{"formula": "FeCuGa", "sg": "P63/mmc", "xc": "r²SCAN", "maximum magnetic moment on an individual atom [Bohr magnetons]": 2.82, "magnetisation μ_0M [T]": 0.00, "abs(P(E_F)) [%]": 0.00, "energetic preference for ferromagnetism over the lowest-lying alternative ordering [meV per magnetic atom]": -66}
{"formula": "TiMo2In", "sg": "Cmc21", "xc": "r²SCAN", "maximum magnetic moment on an individual atom [Bohr magnetons]": 0.81, "magnetisation μ_0M [T]": 0.00, "abs(P(E_F)) [%]": 0.00, "energetic preference for ferromagnetism over the lowest-lying alternative ordering [meV per magnetic atom]": -19}
{"formula": "triclinic Li2NiFe2O5", "sg": "No. 2", "xc": "r²SCAN+U", "maximum magnetic moment on an individual atom [Bohr magnetons]": 3.97, "magnetisation μ_0M [T]": 1.28, "energetic preference for ferromagnetism over the lowest-lying alternative ordering [meV per magnetic atom]": -44}
{"formula": "orthorhombic VZn", "sg": "No. 65", "xc": "r²SCAN", "maximum magnetic moment on an individual atom [Bohr magnetons]": 0.69, "magnetisation μ_0M [T]": 0.00, "abs(P(E_F)) [%]": 0.00, "energetic preference for ferromagnetism over the lowest-lying alternative ordering [meV per magnetic atom]": -11.6}
{"formula": "La3Nb2Ge2", "sg": "Cmmm", "xc": "r²SCAN", "remark": "the magnetic order is undecided", "maximum magnetic moment on an individual atom [Bohr magnetons]": 0.19, "magnetisation μ_0M [T]": 0.00, "abs(P(E_F)) [%]": 0.00, "energetic preference for ferromagnetism over the lowest-lying alternative ordering [meV per magnetic atom]": -1}
{"formula": "triclinic La3MoO6", "sg": "No. 2", "xc": "r²SCAN", "maximum magnetic moment on an individual atom [Bohr magnetons]": 1.30, "magnetisation μ_0M [T]": 0.20}
{"formula": "cubic Fe3Ga", "sg": "No. 223", "xc": "r²SCAN", "maximum magnetic moment on an individual atom [Bohr magnetons]": 2.70, "magnetisation μ_0M [T]": 1.79, "abs(P(E_F)) [%]": 29, "energetic preference for ferromagnetism over the lowest-lying alternative ordering [meV per magnetic atom]": 166, "observed": "Fe3Ga (Fm-3m): ordered moment = 2.18 μB (for Fe, 298 K, site D)"}
{"formula": "monoclinic Ru3O4", "sg": "No. 10", "xc": "r²SCAN", "maximum magnetic moment on an individual atom [Bohr magnetons]": 0.72, "magnetisation μ_0M [T]": 0.01, "abs(P(E_F)) [%]": 3}
{"formula": "monoclinic GdInO2", "sg": "No. 12", "xc": "r²SCAN", "remark": "the magnetic order is undecided", "maximum magnetic moment on an individual atom [Bohr magnetons]": 6.86, "magnetisation μ_0M [T]": 0.00, "abs(P(E_F)) [%]": 0.00, "energetic preference for ferromagnetism over the lowest-lying alternative ordering [meV per magnetic atom]": -3}
{"formula": "Ba2CuSbO6", "sg": "Fm-3m", "xc": "r²SCAN+U", "maximum magnetic moment on an individual atom [Bohr magnetons]": 0.90, "magnetisation μ_0M [T]": 0.00, "abs(P(E_F)) [%]": 0.00, "energetic preference for ferromagnetism over the lowest-lying alternative ordering [meV per magnetic atom]": -43}
{"formula": "triclinic CuSiO3", "sg": "No. 2", "xc": "r²SCAN+U+rVV10", "remark": "the magnetic order is undecided", "maximum magnetic moment on an individual atom [Bohr magnetons]": 0.76, "magnetisation μ_0M [T]": 0.00, "energetic preference for ferromagnetism over the lowest-lying alternative ordering [meV per magnetic atom]": -1}
{"formula": "monoclinic TiAg5Hg", "sg": "No. 11", "xc": "r²SCAN", "maximum magnetic moment on an individual atom [Bohr magnetons]": 0.63, "magnetisation μ_0M [T]": 0.00, "abs(P(E_F)) [%]": 0.00, "energetic preference for ferromagnetism over the lowest-lying alternative ordering [meV per magnetic atom]": -8}